First-principles data

YMg8Zn4 [I4/mmm, no. 139] by r²SCAN -> absorption cross section per particle volume (C_abs/V) for a small sphere immersed in water, 400 to 700 nm 9.2 μm²/μm³, absorption cross section per particle volume (C_abs/V) for a small sphere immersed in water, 700 to 1350 nm 2.8 μm²/μm³
YPdP [P63/mmc, no. 194] by r²SCAN -> absorption cross section per particle volume (C_abs/V) for a small sphere immersed in water, 400 to 700 nm 16 μm²/μm³, absorption cross section per particle volume (C_abs/V) for a small sphere immersed in water, 700 to 1350 nm 3.3 μm²/μm³
Ca6Ga5Al [Cmmm, no. 65] by r²SCAN -> absorption cross section per particle volume (C_abs/V) for a small sphere immersed in water, 400 to 700 nm 23 μm²/μm³, absorption cross section per particle volume (C_abs/V) for a small sphere immersed in water, 700 to 1350 nm 6.0 μm²/μm³
MgPt2In [Pmm2, no. 25] by r²SCAN -> absorption cross section per particle volume (C_abs/V) for a small sphere immersed in water, 400 to 700 nm 22 μm²/μm³, absorption cross section per particle volume (C_abs/V) for a small sphere immersed in water, 700 to 1350 nm 5.5 μm²/μm³